1. the aqueous equilibrium [NbO(C2H4NO2)(OH)2(H2O)] ⇌ [NbO(C2H4NO2)(OH)3]⁻ + H⁺, ligand, in any protonation state: glycinate: ωB97M-V/SMD//B3LYP-D4 with 12 explicit outer waters (remark: this method missed its lab check; the method's mean absolute error on like measurements is 1.6 log units) −log Ka at 25 °C 4.2, standard reaction free energy ΔG° at 25 °C 24.2 kJ/mol
2. amorphous oxide with a metal composition of In:Ga:Zn = 1:1:4, O atom (bonded to 1 In, 1 Ga and 1 Zn; 3.33 Å from the defect) at interstitial H (charge +1; as a hydroxyl; nearest metals Ga at 2.5 Å, Zn at 2.5 Å, Zn at 2.6 Å, Zn at 2.7 Å and In at 2.8 Å): DFT-r2SCAN (remark: not checked against measurements; a learned potential made the glass; without the cell's charged background, about 0.2 eV higher per unit of positive charge; with the core hole its sign may differ) initial-state O 1s core-level binding energy shift relative to the O average in the defect-free film -0.39 eV, O 1s binding energy shift in the initial-state approximation, relative to the same atom without the defect -0.07 eV
3. polar orthorhombic (Pca21) ZrO2 with Y on 6.25% of the cation sites and compensating vacancies on 1.56% of the O sites, stress-free, one quasi-random Zr30Y2O63 cell, uniform polarization reversal with the polar and spacer layers swapping roles: DFT (LDA) (remark: the same calculation in r2SCAN+rVV10 missed its lab check; real films switch at far lower fields) forward-switching intrinsic Ec, from the steepest gradient of the energy–polarization path 8.9 MV/cm, Ec (intrinsic, max. path slope, backward) 7.1 MV/cm
4. gas-phase ligand-exchange reaction Co(CH2CHCH2)(CO)3 + Zn(C2H5)2 → Co(C2H5)(CO)3 + Zn(CH2CHCH2)(C2H5): PBE0-D3(BJ)//ωB97X-D3(BJ) (remark: not checked against measurements; the saddle lies below the separated products) activation enthalpy at 298 K relative to the separated reactants on the singlet surface 50.3 kJ/mol
5. amorphous InGaZnO4 of low density (5.24 g/cm³), Ga atom (bonded to 4 O; 2.47 Å from the defect) at interstitial H (charge +1; as a hydroxyl; nearest metals Ga at 2.5 Å, Ga at 2.6 Å, Zn at 2.6 Å, In at 2.7 Å and Ga at 2.9 Å): LAK on r2SCAN geometries (remark: such values missed their lab check; a learned potential made the glass) ⁷¹Ga quadrupolar coupling constant C_Q 12.5 MHz
6. HCl/hydroxylated m-ZrO2(-111), θ(HCl) = 4.5 nm⁻², bridging OH before adsorption 4.5 nm⁻², removal of one surface atom as ZrCl4(g), 1.33 nm² cell: rev-vdW-DF2//r2SCAN+rVV10 (remark: not checked against measurements; a rebuilt layer, which a real surface needn't reach; an upper bound) removal energy at the easiest site found, with any ligands taken from the surface 6.90 eV
7. reaction RuCp(CO)* → Ru(Cp)* + CO* on Ru(10-15): harmonic transition-state theory on r2SCAN+rVV10//rev-vdW-DF2 (remark: the same calculation in rev-vdW-DF2 missed its lab check on barriers) log10(kf/s⁻¹) at 200 °C 10.2, log10(kf/s⁻¹) at 300 °C 10.7, log10(kf/s⁻¹) at 400 °C 11.1, log10 of the reverse rate coefficient in s⁻¹ per surface site at 300 °C, for unit coverages of the reacting species 9.0
8. amorphous In-Zn oxide (In:Zn = 1:2), In atom (bonded to 6 O at 2.18 to 2.38 Å), defect-free, quenched sample 1: r2SCAN with semicore states (remark: such values missed their lab check, which had only other elements; a learned potential made the glass) ¹¹⁵In C_Q 98 MHz
9. Al_Hf at the 180° domain wall on (100) in polar orthorhombic Hf0.5Zr0.5O2 (space group Pca2_1), with the tetragonal pattern reversed and the polar layers in register, cations ordered in planes that alternate along c, charge -1, defect at (0, 0, 0) of the non-polar parent's cell, one defect per 51 Å² of wall, wall moving with oxygen crossing the cation plane: r2SCAN+rVV10 (remark: not checked against measurements) domain-wall propagation barrier in the absence of the defect, at equal wall area 0.112 eV
10. baddeleyite-type HfO2, manganese substitutional on hafnium, net spin 4 μB at charge -1 and 5 μB at charge -2: HSE06 + one-dimensional multiphonon theory (remark: such values missed their lab check badly, and real capture can be far faster) σn (direct multiphonon, 300 K, q = -1) 1.1e-20 cm², σn (direct multiphonon, 150 K, q = -1) 7.9e-22 cm², σn (direct multiphonon, 450 K, q = -1) 6.5e-20 cm², Cn (300 K, direct multiphonon capture, defect charge q = -1 before capture) 1e-13 cm³/s, Eσ for electron capture near 300 K, initial charge state q = -1 0.11 eV
11. wurtzite CoO(0001) with 5.7 bridging OH per nm² (a model of cobalt's native oxide), reaction [C2H3O2]* + HfCl4 → Cl* + [C2H3O2]HfCl3* at a full inhibitor layer of acetic acid (bound by AcOH + OH* → C2H3O2* + H2O; 5.7 per nm²), 1.40 nm² cell, gas at 10 Pa: transition-state theory on optB88-vdW//r2SCAN+rVV10 (remark: not checked against measurements; a higher saddle may lie on the way; an unconfirmed saddle; in the adsorbed product the ligand only bridges to the surface; the product can fall back, so it assumes a further step that takes 1 s; this method nearly closes the oxide's gap; with estimated vibrations) lg(r_net / s⁻¹) per site, competing pathways excluded, T = 150 °C 0.8, lg(r_net / s⁻¹) per site, competing pathways excluded, T = 250 °C 0.2, lg(r_net / s⁻¹) per site, competing pathways excluded, T = 350 °C -1.6
12. an isolated pair of neutral H and La atoms, lowest electronic state found, relative to the separate atoms: scalar-relativistic r2SCAN (remark: not checked against measurements) E_int at R = 0.05 Å 10547.1 eV, E_int at R = 0.07 Å 6577.8 eV, E_int at R = 0.1 Å 3815.2 eV, E_int at R = 0.125 Å 2649.8 eV, E_int at R = 0.15 Å 1946.7 eV, E_int at R = 0.2 Å 1164.5 eV
13. reaction Ir(C2H4)(acac)* → Ir(acac)* + C2H4* on Ir(211), acac: acetylacetonate: rev-vdW-DF2 (remark: DFT didn't follow the whole path) TS Ir···C distance (bond cleavage) 2.34 Å, absolute value of the transition-state imaginary frequency, frozen slab 152 cm-1, Q_ads^TS (Bader, net) -0.44 e, zero-point vibrational energy correction to the forward reaction barrier -0.05 eV
14. bond-breaking step that turns adsorbed CH2NC(CH3)NC into adsorbed CHNC(CH3)NC plus hydrogen adatom on Co/Si-terminated CoSi(100): harmonic transition-state theory on rev-vdW-DF2 (remark: this method missed its lab check on barriers) log10(kf/s⁻¹) at 200 °C 5.6, log10(kf/s⁻¹) at 300 °C 6.9, log10(kf/s⁻¹) at 400 °C 7.8, log10 of the reverse rate coefficient in s⁻¹ per surface site at 300 °C, for unit coverages of the reacting species 9.1
15. half-Heusler MgPtSb, (111) top surface, current along [10-1], single crystal with fully diffuse surfaces: r2SCAN + a Boltzmann size-effect model (remark: not checked against measurements; its bulk resistivity comes from a calculation that missed its lab check) thin-film resistivity at 295 K and 5 nm thickness 24.2 uOhm cm, thin-film resistivity at 295 K and 10 nm thickness 17.7 uOhm cm, thin-film resistivity at 295 K and 20 nm thickness 14.4 uOhm cm
16. gaseous Hf(C8H14NO2)2(OtBu)2 (C8H14NO2 has SMILES CC1(C)COC(C(C)(C)[O-])=N1), from the crystal with space group P21/c, 4 formula units per primitive cell: rev-vdW-DF2 electric dipole moment 4.72 D, average length of the Hf–O bonds 2.005 Å, average length of the Hf–N bonds 2.384 Å
17. beta-Ga2O3 (space group C2/m), C on Ga's site, tetrahedral Ga site, charge +1, C relaxed off the site, no free-carrier scattering, 1e20 defects/cm³, averaged over directions: HSE06 (partly with r2SCAN force constants) + T-matrix and Boltzmann transport (remark: the same calculation in r2SCAN missed its lab check on dopants that give free carriers; the defect's scattering is probably a little low) lattice thermal conductivity at 300 K with defect scattering from force-constant changes only 12.9 W m-1 K-1
18. Pca21-phase HfO2 with V on 12.5% and vacancies on 3.12% of the cation sites, the vacancies compensating the dopant charge, stress-free, one quasi-random Hf27V4O64 cell, uniform polarization reversal with the polar and spacer layers swapping roles: DFT-r2SCAN (remark: the same calculation in r2SCAN+rVV10 missed its lab check; real films switch at far lower fields) forward-switching intrinsic Ec, from the steepest gradient of the energy–polarization path 8.9 MV/cm, Ec (intrinsic, max. path slope, backward) 7.4 MV/cm
19. wz-ZnO, (0001) film at -3% biaxial strain: r2SCAN+rVV10 crystal density 5.953 g cm⁻³, effective polar optical phonon frequency in the plane normal to c 417 cm-1, effective frequency of polar phonons polarised along c 430 cm-1
20. polar orthorhombic (Pca21) ZrO2 with Ge on 12.5% of the cation sites, with the dopants filling adjacent cation planes in turn, normal to the polar phase's a axis, stress-free, Zr28Ge4O64 cell: DFT-HSE06 (remark: not checked against measurements) average high-frequency dielectric constant ε∞ 4.61
21. lithium rhodium boride Li2Rh3B2 (space group Pbam, #55), r2SCAN structure, axes c < a < b: LAK ballistic-limit conductance per cross-sectional area, current crossing the (001) plane 0.388 ×10¹⁵ S/m², ballistic-limit conductance per cross-sectional area, current crossing the (100) plane 0.323 ×10¹⁵ S/m², ballistic-limit conductance per cross-sectional area, current crossing the (010) plane 0.289 ×10¹⁵ S/m², ballistic-limit conductance per cross-sectional area, current crossing the (110) plane 0.311 ×10¹⁵ S/m², ballistic-limit conductance per cross-sectional area, current crossing the (101) plane 0.367 ×10¹⁵ S/m², ballistic-limit conductance per cross-sectional area, current crossing the (011) plane 0.375 ×10¹⁵ S/m²
22. a 6-atom Ni cluster on Si(111), with one CH3 on each top Si atom, lowest form found, unreacted with the surface: HSE06+D3(BJ)//r2SCAN+rVV10 (remark: the same calculation in r2SCAN+rVV10 missed its lab check; an atom lies within the surface; may include a change of the surface itself; includes the cost of raising sunken adatoms to the surface; a larger cell may hold a lower, longer shape; rests on an intact structure that is metastable against reacting with the surface; the flat form isn't level) binding energy per atom relative to isolated adatoms (positive = bound) -0.25 eV
23. TiI* on TiSi2(131) (C54 phase, Si/Ti termination, cell with a < b < c): rev-vdW-DF2 Bader net charge Q_ads 0.50 e, adsorption-induced work function change at a coverage of one adsorbate per 1.11 nm² 0.02 eV, highest harmonic vibrational frequency of the adsorbate 275 cm-1
24. H_i near the a-ZrO2/a-Al2O3 interface, 1.7 Å into the amorphous Al2O3 from interface 1, bonded to 1 O at charge +1, bonded to 1 Al at charge -1: HISS (remark: one site in one model; a metastable level in HSE06; the H stays a proton, with its electrons on the stack's own atoms; the same calculation in HSE06 missed its lab check) +1/0 CTL referenced to the VBM of amorphous ZrO2 5.24 eV, 0/-1 CTL referenced to the VBM of amorphous ZrO2 3.54 eV
25. a-Si3N4 with an areal density of 4.3 per nm² for NH2 and 4.3 per nm² for NH, reaction [C2H3O2]* + HfCp2Cl2 → Cl* + [C2H3O2]Hf(C5H5)2Cl (HfCp2Cl2 = dichlorobis(cyclopentadienyl)hafnium) at a full inhibitor layer of acetic acid (bound by AcOH + NH2* → C2H3O2* + NH3; 4.3 per nm²), less one molecule per cell,, 1.16 nm² cell, gas at 10 Pa: transition-state theory on optB88-vdW//r2SCAN+rVV10 (remark: not checked against measurements; its edge-sharing tetrahedra may be unusually reactive; one patch of a glass that a learned potential made; the slab has a lower form; with estimated vibrations) activation energy of the reaction from the adsorbed state, from the local Arrhenius slope at 250 °C 2.48 eV, log10 of the first-order rate constant for reaction of the adsorbed species, in s⁻¹, at 250 °C -12.6, log10 kr (reverse reaction, kr in s⁻¹) at 250 °C -6.4, kB T² d ln k_des/dT for the gaseous product at 250 °C 1.02 eV, log10 of the rate coefficient for desorption of the gaseous product in s⁻¹ at 250 °C 10.1, decadic logarithm of the reaction probability per incident molecule at 250 °C -19.3
26. gas-phase reaction e + GeH2FCl → GeH2Cl + F⁺ + 2e: B2GP-PLYP-D3(BJ)//ωB97X-D3(BJ) (remark: not checked against measurements) thermodynamic threshold (T = 0 K) 22.75 eV
27. gas-phase dissociation GeMe2(iPr)⁻ → GeMe(iPr)⁻ + CH3: ωB97M-V//ωB97X-D3(BJ) (remark: not checked against measurements) 0 K dissociation energy 2.79 eV
28. the gas-phase dissociation InEt2(hmds)⁻ → InEt2⁻ + hmds, hmds: bis(trimethylsilyl)amido: ωB97M-V//ωB97X-D3(BJ) (remark: not checked against measurements) 0 K dissociation energy 3.08 eV
29. isolated neutral Ga–Ge atom pair, lowest electronic state found: scalar-relativistic r2SCAN energy of the HOMO with the atoms 0.25 Å apart -1.10 eV, energy of the HOMO with the atoms 0.3 Å apart -1.09 eV, energy of the HOMO with the atoms 0.35 Å apart -5.22 eV, energy of the HOMO with the atoms 0.4 Å apart -4.06 eV, energy of the HOMO with the atoms 0.45 Å apart -4.05 eV, energy of the HOMO with the atoms 0.5 Å apart -2.79 eV
30. a-SiO2 (4.1 OH/nm²), reaction Mo(CO)6 → Mo(CO)5* + CO at a full inhibitor layer of trimethoxy(phenyl)silane (bound by SiPh(OMe)3 + H* → SiC8H11O2* + CH4O; 2.1 per nm²), less one molecule per cell,, 1.45 nm² cell, gas at 10 Pa: transition-state theory on optB88-vdW//r2SCAN+rVV10 (remark: not checked against measurements; one patch of a glass that a learned potential made; the reference layer relaxed to a lower form; the slab has a lower form; with estimated vibrations) activation energy of the reaction from the adsorbed state, from the local Arrhenius slope at 250 °C 1.22 eV, log10 of the first-order rate constant for reaction of the adsorbed species, in s⁻¹, at 250 °C 0.5, log10 kr (reverse reaction, kr in s⁻¹) at 250 °C 8.1, log10 of the rate coefficient for desorption of the gaseous product in s⁻¹ at 250 °C 12.8, decadic logarithm of the reaction probability per incident molecule at 250 °C -7.8
31. gas-phase ion-pair formation e⁻ + acnac → CH3CCHC(O)CH3⁻ + NMe⁺ (rearranged) + e⁻, parent molecule: the neutral radical of the 4-methylamino-3-penten-2-onato ligand: ωB97M-V//ωB97X-D3(BJ) (remark: not checked against measurements) thermodynamic threshold (T = 0 K) 10.14 eV
32. an adlayer of atomic F on Si-terminated ZrSi2(021) (axes c < a < b), 0.92 nm² cell: optB88-vdW//rev-vdW-DF2 (remark: not checked against measurements; the surface itself rearranges) average formation energy per adsorbed species at 6.6 per square nanometre, relative to F2 in the gas phase -4.18 eV, average formation energy per adsorbed species at 10.9 per square nanometre, relative to F2 in the gas phase -4.13 eV, average formation energy per adsorbed species at 13.1 per square nanometre, relative to F2 in the gas phase -4.10 eV